Relaxed structures from a DFT study of a free-standing 0.42 nm thick (110) film of AuAl2 (Fm-3m); 2 atomic layers

They can include metastable forms, forms that only their symmetry keeps from distorting, and reference structures, such as a clean host or a free molecule. Many lattices were held, and may come from another functional.

A film (4 Al and 2 Au atoms), relaxed in PBEsol:
6
Lattice="4.2457 0 0 0 6.0043 0 0 0 17.1" pbc="T T F"
Au 0 0 7.52
Al 2.123 1.485 7.52
Al 2.123 4.52 7.52
Al 0 1.518 9.58
Au 2.123 3.002 9.58
Al 0 4.487 9.58

A film (4 Al and 2 Au atoms), relaxed in r2SCAN:
6
Lattice="4.2457 0 0 0 6.0043 0 0 0 17.1" pbc="T T F"
Au 0 0 7.515
Al 2.123 1.484 7.532
Al 2.123 4.521 7.532
Al 0 1.518 9.568
Au 2.123 3.002 9.585
Al 0 4.486 9.568
